1. Li2CrF6 (P21/c), element: Cr: r2SCAN+U+V (U and V by linear response) maximum local magnetic moment (r2SCAN+U+V) 1.64 μ_B